First-principles data

* a-InGaZnO₄ at a low density of 5.53 g/cm³, In atom (with a share of the trapped electrons; neighbours O at 2.11, 2.17, 2.21 and 2.54 Å; nearest metal Zn at 2.73 Å; 1.75 Å from the defect) at an O vacancy with one H 3.2 Å away (charge -1; as H on metal; the missing O was bonded to 3 In and 1 Ga; the metals nearest to the vacant site are Zn at 1.4 Å, In at 1.8 Å, In at 2.3 Å, Ga at 3.0 Å and Ga at 3.5 Å): r2SCAN (remark: not checked against measurements; a learned potential made the glass; metals trap two of the electrons, and in HSE06 such forms are almost never as stable as charge +1; includes a lasting rearrangement of the glass; without the cell's charged background, about 0.2 eV higher per unit of positive charge; with the core hole its sign may differ) initial-state In 1s core-level binding energy shift relative to the In average in the defect-free film 0.30 eV, initial-state In 1s core-level shift (CLS) from the same atom's binding energy in the pristine structure 0.41 eV
* interstitial boron impurity just beneath the (100) face of molybdenum, 1.3 B atoms/nm², most stable site 2.15 to 4.3 Å deep: RPBE on rescaled rev-vdW-DF2 geometries (remark: the same calculation in rev-vdW-DF2 missed its lab check on pure metals) B absorption energy E_abs referenced to gas-phase BH₃ − 3/2 H₂ (negative values are exothermic) 0.42 eV, energy relative to the B adatom 2.50 eV
* amorphous gallium zinc oxide with an atomic Ga:Zn ratio of 2:1, metal with the most spin at an O vacancy holding one H (charge 0; with one electron trapped on metals): LAK on r²SCAN geometries (remark: not checked against measurements; a learned potential made the glass; the isotropic part lacks core polarization; such forms are almost never the stable ones; some sites may ionize in a larger cell; some sites aren't minima in HSE06) isotropic ⁶⁹Ga hyperfine coupling, mean over 25 sites where that is Ga 2650 MHz, isotropic ⁶⁹Ga hyperfine coupling, lowest of 25 sites where that is Ga 1044 MHz, most positive signed A_iso of ⁶⁹Ga among 25 sites where that is Ga 4285 MHz, scatter (1σ) of the isotropic ⁶⁹Ga hyperfine coupling over 25 sites where that is Ga 961 MHz
* wurtzite AlN, Zr-on-Al substitution next to a Ge-on-Al substitution (ZrAl–GeAl), charge 0: r2SCAN (remark: such values missed their lab check) initial-state N 1s core-level binding energy shift relative to the pristine crystal for an atom 2.0 Å from the defect center -1.17 eV, initial-state N 1s core-level binding energy shift relative to the pristine crystal for an atom 2.2 Å from the defect center 0.29 eV, initial-state N 1s core-level binding-energy shift relative to the perfect crystal, averaged over 2 atoms 2.6 Å from the defect center 0.28 eV, initial-state N 1s core-level binding-energy shift relative to the perfect crystal, averaged over 2 atoms 3.0 Å from the defect center 0.59 eV, initial-state N 1s core-level binding energy shift relative to the pristine crystal for an atom 3.3 Å from the defect center 0.28 eV, initial-state N 1s core-level binding energy shift relative to the pristine crystal for an atom 3.4 Å from the defect center -0.14 eV
* amorphous In-Ga-Zn oxide (In:Ga:Zn = 3:1:1), Ga atom (bonded to 5 O; to 6 O without the defect; 2.21 Å from the defect) at an O vacancy holding one H (charge +1; as H on metal; the missing O was bonded to 1 In and 2 Ga; nearest metals Ga at 1.9 Å, Ga at 2.2 Å, In at 2.8 Å, In at 3.4 Å and In at 3.5 Å): HSE06 on r²SCAN geometries (remark: such values missed their lab check; a learned potential made the glass) ⁷¹Ga quadrupolar coupling constant C_Q 21.5 MHz
* NF₃/monolayer WS₂, freestanding, coverage 0.72 per nm², intact: r²SCAN+rVV10 (remark: not checked against measurements) adsorption energy, negative when adsorption is favourable -0.18 eV
* BP (space group F-43m), interstitial He at the coherent twin boundary on (111), a rotation twin, charge 0: r²SCAN (VASP) Bader charge on He at the most stable fault site -0.1 e, minimum He–B separation for the most stable site within the fault 2.124 angstrom, net atomic charge of He from Bader analysis, far from the fault -0.1 e, distance from He to its nearest B neighbor in the bulk-like region far from the fault 2.006 angstrom, ΔV_rel at a site remote from the fault plane 4.9 Å3
* CoAl (space group Pm-3m), randomly placed Co atoms on Al sites, 2.8 per 100 lattice sites, or 6% of the Al sites, begun with parallel moments: PBEsol density of states at the Fermi level 0.58 states/(eV atom)
* diffusion of the pair of substitutional Co and a vacancy on Si sites in bulk C11b MoSi2: RPBE (remark: not checked against measurements) migration barrier Em 0.57 eV
* amorphous V3Si, melt-quenched, begun with parallel moments: r²SCAN on PBEsol geometries (remark: this functional tends to overestimate metals' moments; a learned potential made the glass) mean local moment magnitude 0.03 μB, largest per-atom magnetic moment in magnitude 0.57 μB
* reaction Cu(dmap)2(g) + [AlI3]2(g) + 3 H2(g) → CuAl2(s) + Hdmap(g) + CH3N(CH3)CH2C(CH3)O(g) + 6 HI(g), Hdmap: 1-dimethylamino-2-propanol, dmap: 1-dimethylamino-2-propoxide: ωB97M-V with measured sublimation enthalpies and rev-vdW-DF2's formation energy of the solid (remark: this method missed its lab check) enthalpy of reaction at 298 K 5.72 eV
* Al1 Ni1 (space group Pm3̄m, cubic), adsorbed atomic O on the (110) surface, unreconstructed, with the step along [1-11], on the vicinal (5 4 -1) surface with terraces 10.5 Å wide, one O per 9.9 Å of step, with O at the step, bonded to 1 Al of the step's edge, 1 Al of the step's foot and 1 Ni of the step's edge: PBEsol (remark: converged only to about 0.04 eV) work-function shift Δφ with respect to the clean surface 0.05 eV
* H_i in a-In-Sn-O (In:Sn = 9:1), Fermi level at the conduction band minimum, against ½H2: DD-PBE0 (remark: a learned potential made the glass; not checked against measurements) spread (σ) between samples of the formation energy at the lowest-energy site, charge state +1 0.19 eV, std. dev. over samples of E_form at the lowest-energy site (charge -1, hydride sites only at charge -1) 0.18 eV
* the reaction Si2H6* → SiH3SiH2* + H* on Si-terminated TaSi2(10-12) precovered with 7.9 CH3 per nm², 1.53 nm² cell: r²SCAN+rVV10//rev-vdW-DF2 (remark: not checked against measurements; the surface itself rearranges; an adsorbed state may be short-lived; it may split as it lands; the layer rearranges into a higher form than its reference, and a lower one may exist; the layer has a lower arrangement that the search missed) ΔE of reaction with adsorbates at infinite separation -1.46 eV
* layered hexagonal ZnO doped with 8.33 cat% Cd, held flat, clamped to the wurtzite phase's (0001) plane at +2% biaxial strain, one quasi-random Zn44Cd4O48 cell: LDA (remark: not checked against measurements) total energy difference with respect to the wurtzite-phase film 162.5 meV per formula unit
* 4H-SiC (space group P63mc), Si on C's site next to vanadium (V, which isn't a vacancy) on Si's site, 4H polytype, charge +3, Cs symmetry, atom: the defect's Si, with 3 C and 1 V as neighbours: r2SCAN largest principal self-force constant with all other atoms frozen 47.0 eV/Å², self-force constant along the middle principal axis with the rest of the lattice frozen 17.2 eV/Å², on-site IFC (softest axis, other atoms fixed) 9.77 eV/Å²
* α-AlF3(01-12) with one added AlF3 unit, reaction Al* + 3 F* + THF(g) → AlF3(THF)(g) at the added Al atom (originally bonded to 5 F), 1.92 nm² cell: RPBE//r²SCAN+rVV10 (remark: not checked against measurements) overall ΔE per removed atom 0.57 eV
* Se2 W1, recoiling W atom, 2H polytype, bonded to 6 Se, 150-atom cell at 0 K, at r2SCAN+rVV10's lattice, kicked along [0.69 0.31 -1 -0.51], 31° from pointing at a bonded neighbour, on a line that passes 1.3 Å from the Se atom 2.2 Å ahead, one trajectory after a recoil of 27.1 eV: r²SCAN molecular dynamics excess potential energy over the defect-free crystal at t = 9.44 fs 3.06 eV, excess potential energy over the defect-free crystal at t = 14.01 fs 6.24 eV, excess potential energy over the defect-free crystal at t = 19.03 fs 9.18 eV, excess potential energy over the defect-free crystal at t = 28.01 fs 8.96 eV, excess potential energy over the defect-free crystal at t = 43.05 fs 8.89 eV, excess potential energy over the defect-free crystal at t = 62.54 fs 14.04 eV
* monoclinic HfO2 (space group P21/c), C on O's site next to interstitial Li, charge 0, spin 1/2, on the O site with 4 Hf at a mean 2.20 Å, about C1 symmetry, nucleus: O with 4 Hf at 2.16 to 2.28 Å, 2.64 Å from the atom with the most spin: HSE06 (remark: the sign means little, as η is near 1) e²qQ/h for ¹⁷O 0.44 MHz, EFG asymmetry (Vxx − Vyy)/Vzz 0.91
* wurtzite GaN (space group P63mc), Al on Ga's site next to Fe on Ga's site, charge 0, spin 5/2, about C1 symmetry, nucleus: Fe with 4 N at 1.96 to 1.97 Å, part of the defect and with the most spin: r²SCAN on HSE06 geometries (remark: transition-metal guests' couplings missed their lab check; the orbital term is left out, and may be large) isotropic ⁵⁷Fe hyperfine coupling constant A_iso -10.9 MHz, axial component T of the ⁵⁷Fe hyperfine tensor (A∥ = a_iso + 2T) 0.05 MHz
* tetragonal SrTiO₃ (space group I4/mcm, tetragonal), Cr-on-Ti substitution (CrTi), net spin 1 μB at charge +1 and 2 μB at charge 0: r²SCAN + one-dimensional multiphonon theory with HSE06 coupling (remark: the carrier changes its orbital on the way; depends on the cell's size; may include a distortion of the host itself; from an extrapolated curve; such values missed their lab check badly, and real capture can be far faster) direct NMP hole capture cross section, 300 K, charge state 0 1.2e-14 cm²
* bulk GaF3 (space group R-3c), etch reaction GaF3(s) + CF3COOH(g) → GaF2(CF3COO)(g) + HF(g): ωB97M-V//r²SCAN+rVV10 (remark: only r2SCAN+rVV10 has a lab check's verdict) overall ΔE per removed atom 2.44 eV
* monoclinic ZrO₂ (space group P2₁/c, monoclinic), Si-on-Zr substitution next to a Si-on-Zr substitution (SiZr–SiZr), charge 0, C1 symmetry, local vibrational mode: the 2nd highest of 3: r2SCAN (remark: its lab check passed, but had no case like this) vibrational isotope shift Δν in the harmonic approximation with both Si atoms of the complex changed from ²⁸Si to ³⁰Si -11.0 1/cm
* amorphous indium gallium oxide with an atomic In:Ga ratio of 2:1, O atom (neighbours Ga at 1.96 Å (which has 5 O), In at 2.08 Å (6 O), In at 2.08 Å (5 O); 2.61 Å from the defect) at an O vacancy holding one H (charge +1; as H on metal; the missing O was bonded to 4 In; nearest metals In at 2.2 Å, In at 2.2 Å, In at 2.4 Å, In at 2.6 Å and In at 3.6 Å): r²SCAN ΔSCF (remark: not checked against measurements; a learned potential made the glass; without the cell's charged background, about 0.2 eV higher per unit of positive charge) O 1s core-level shift (CLS) from the mean O binding energy in the pristine film -0.42 eV